Within r²SCAN, PtSe (P4₂/m) is found to have an electrons per atom (filled shells, Pt 5d) of 8.8, a band centre from the valence band top (filled shells, Pt 5d) of -2.50 eV, an electrons per atom (filled shells, Se 4p) of 4.3 and a band centre from the valence band top (filled shells, Se 4p) of -4.17 eV.

Within r2SCAN+U, LiAgNpCl₆ (P3̄1c) is found to have an electrons per atom (filled shells, Ag 4d) of 9.9, a band centre from the valence band top (filled shells, Ag 4d) of -1.34 eV, an electrons per atom (filled shells, Np 6d) of 2.1, an electrons per atom (filled shells, Np 5f) of 3.8, a band centre from the valence band top (filled shells, Np 5f) of -1.24 eV and an electrons per atom (filled shells, Cl 3p) of 5.4.

Within r²SCAN, Ca₈GaSn₂ (C2/m) is found to have an electrons per atom (filled shells, Sn 5p) of 4.4 and a band centre from the Fermi level (filled shells, Sn 5p) of -2.06 eV.

Within r²SCAN, LaRh₂GeSb (P4/nmm) is found to have an electrons per atom (filled shells, La 5d) of 2.2, a band centre from the Fermi level (filled shells, La 5d) of -2.49 eV, an electrons per atom (filled shells, La 4f) of 0.2, a band centre from the Fermi level (filled shells, La 4f) of -1.84 eV, an electrons per atom (filled shells, Rh 4d) of 8.4 and a band centre from the Fermi level (filled shells, Rh 4d) of -2.67 eV.

Within r2SCAN+rVV10, C₁₄H₂₀N₂O₃S (P1̄) is found to have an electrons per atom (filled shells, N 2p) of 3.3, a band centre from the valence band top (filled shells, N 2p) of -4.23 eV, an electrons per atom (filled shells, S 3p) of 1.3 and a band centre from the valence band top (filled shells, S 3p) of -7.34 eV.

AgAl₅Se₈ (C2) was studied in r²SCAN, where its electrons per atom (filled shells, Ag 4d) equals 9.8, its band centre from the valence band top (filled shells, Ag 4d) equals -2.83 eV, its electrons per atom (filled shells, Al 3p) equals 1.6, its electrons per atom (filled shells, Se 4p) equals 4.6 and its band centre from the valence band top (filled shells, Se 4p) equals -2.82 eV.

ordered Cu₃In₀.₅Ga₀.₅ (Pmm2) was studied in r²SCAN, where its electrons per atom (filled shells, Ga 4s) equals 1.4, its band centre from the Fermi level (filled shells, Ga 4s) equals -7.12 eV, its electrons per atom (filled shells, Ga 4p) equals 2.9 and its band centre from the Fermi level (filled shells, Ga 4p) equals -3.85 eV.

Within r²SCAN, Y2CoGe3 (Cm) is found to have an electrons per atom (filled shells, Y 4d) of 2.2, a band centre from the Fermi level (filled shells, Y 4d) of -2.54 eV, an electrons per atom (filled shells, Co 3d) of 8.0, a band centre from the Fermi level (filled shells, Co 3d) of -1.62 eV, an electrons per atom (filled shells, Ge 4s) of 1.4 and a band centre from the Fermi level (filled shells, Ge 4s) of -8.78 eV.

Within r²SCAN, ZrNiZnIn (F-43m) is found to have an electrons per atom (filled shells, Zr 4d) of 3.5, a band centre from the Fermi level (filled shells, Zr 4d) of -2.72 eV, an electrons per atom (filled shells, Ni 3d) of 8.9, a band centre from the Fermi level (filled shells, Ni 3d) of -2.10 eV, an electrons per atom (filled shells, Zn 3d) of 9.9 and a band centre from the Fermi level (filled shells, Zn 3d) of -8.27 eV.

Within r²SCAN, Ni2SnP (Pnma) is found to have an electrons per atom (filled shells, Ni 3d) of 8.9, a band centre from the Fermi level (filled shells, Ni 3d) of -2.52 eV, an electrons per atom (filled shells, Sn 5s) of 1.5, a band centre from the Fermi level (filled shells, Sn 5s) of -7.64 eV, an electrons per atom (filled shells, Sn 5p) of 2.7 and a band centre from the Fermi level (filled shells, Sn 5p) of -3.78 eV.

Within r²SCAN, Fe₂HfIn (Pmma) is found to have an electrons per atom (filled shells, Fe 3d) of 6.8, a band centre from the Fermi level (filled shells, Fe 3d) of -2.52 eV, an electrons per atom (filled shells, Hf 5d) of 3.1, a band centre from the Fermi level (filled shells, Hf 5d) of -2.31 eV, an electrons per atom (filled shells, In 5s) of 1.1 and a band centre from the Fermi level (filled shells, In 5s) of -6.49 eV.

La₆RhPt₂ (P2₁/c) was studied in r²SCAN, where its electrons per atom (filled shells, Pt 5d) equals 8.9 and its band centre from the Fermi level (filled shells, Pt 5d) equals -3.59 eV.

Within r²SCAN, GdMg2MnH8 (P-3m1) is found to have an electrons per atom (filled shells, H 1s) of 1.3 and a band centre from the valence band top (filled shells, H 1s) of -4.49 eV.

Within r²SCAN, half-Heusler ScPtBi is found to have an electrons per atom (filled shells, Bi 6p) of 3.7 and a band centre from the Fermi level (filled shells, Bi 6p) of -3.69 eV.

Within r²SCAN, LaPdSn₂ (P2₁/m) is found to have an electrons per atom (filled shells, Sn 5s) of 1.4, a band centre from the Fermi level (filled shells, Sn 5s) of -7.68 eV, an electrons per atom (filled shells, Sn 5p) of 2.7 and a band centre from the Fermi level (filled shells, Sn 5p) of -2.81 eV.

Within r²SCAN, skutterudite Co₂Ge₃S₃ (R3̄) is found to have an electrons per atom (filled shells, Co 3d) of 7.9, a band centre from the valence band top (filled shells, Co 3d) of -2.06 eV, an electrons per atom (filled shells, Ge 4s) of 1.6, a band centre from the valence band top (filled shells, Ge 4s) of -8.36 eV, an electrons per atom (filled shells, Ge 4p) of 2.4 and an electrons per atom (filled shells, S 3p) of 4.4.

La₃Ir₃Sb₄ (I4̄3d) was studied in r²SCAN, where its electrons per atom (filled shells, Sb 5s) equals 1.6, its band centre from the Fermi level (filled shells, Sb 5s) equals -9.66 eV, its electrons per atom (filled shells, Sb 5p) equals 3.4 and its band centre from the Fermi level (filled shells, Sb 5p) equals -3.14 eV.

Within r²SCAN, Rb₂NaMg₂H₇ (I4/mmm) is found to have an electrons per atom (filled shells, Rb 4p) of 6.0, a band centre from the valence band top (filled shells, Rb 4p) of -10.51 eV, an electrons per atom (filled shells, H 1s) of 1.7 and a band centre from the valence band top (filled shells, H 1s) of -1.65 eV.

Lu₅Ge₃O (P6₃/mcm) was studied in r²SCAN, where its electrons per atom (filled shells, Ge 4p) equals 3.1, its band centre from the Fermi level (filled shells, Ge 4p) equals -2.58 eV, its electrons per atom (filled shells, O 2p) equals 4.9 and its band centre from the Fermi level (filled shells, O 2p) equals -5.96 eV.

Within r2SCAN+U, Ca₂CrO₄Cl (Pbcm) is found to have an electrons per atom (filled shells, Cr 3d) of 3.9, a band centre from the valence band top (filled shells, Cr 3d) of -4.94 eV, an electrons per atom (filled shells, Cl 3p) of 5.7, a band centre from the valence band top (filled shells, Cl 3p) of -2.89 eV, an electrons per atom (filled shells, O 2p) of 5.0 and a band centre from the valence band top (filled shells, O 2p) of -3.94 eV.

Within r²SCAN, LaPtAg (Pnma) is found to have an electrons per atom (filled shells, La 5d) of 2.1, a band centre from the Fermi level (filled shells, La 5d) of -2.79 eV, an electrons per atom (filled shells, La 4f) of 0.2, a band centre from the Fermi level (filled shells, La 4f) of -2.49 eV, an electrons per atom (filled shells, Pt 5d) of 9.0 and a band centre from the Fermi level (filled shells, Pt 5d) of -3.17 eV.

Within r2SCAN+U, nickel(II) titanate (P1) is found to have an electrons per atom (filled shells, Ni 3d) of 8.2, a band centre from the valence band top (filled shells, Ni 3d) of -3.11 eV, an electrons per atom (filled shells, Ti 3d) of 1.9, a band centre from the valence band top (filled shells, Ti 3d) of -4.10 eV, an electrons per atom (filled shells, O 2p) of 5.0 and a band centre from the valence band top (filled shells, O 2p) of -3.52 eV.

BaSrAuGe₂Si (Fmmm) was studied in r²SCAN, where its electrons per atom (filled shells, Ge 4p) equals 3.4, its band centre from the Fermi level (filled shells, Ge 4p) equals -2.73 eV, its electrons per atom (filled shells, Si 3p) equals 3.3 and its band centre from the Fermi level (filled shells, Si 3p) equals -3.02 eV.

Within r²SCAN, Ba₄Ca₅ (I4/mmm) is found to have an electrons per atom (filled shells, Ba 5p) of 6.0 and a band centre from the Fermi level (filled shells, Ba 5p) of -14.57 eV.